Q: What does PBEsol give for the band of the O-H stretch of weakly hydrogen-bonded OH bonded to Si (the lower in wavenumber of 2 such; one mode per cell) at the reacting site before the step O-SiMe3* + AlMe2(OiPr) → O-AlMe(OiPr)* + SiMe4 (earlier: SiMe3(NMe2) binds at O-H and loses NMe2 as HNMe2) on SiO$_{2}$(101) (α-cristobalite, 4.9 single silanols/nm²) (cell area 1.6 nm²) (remark: not checked against measurements)?
A: The infrared intensity per cell for polarization perpendicular to the surface is 16 km/mol.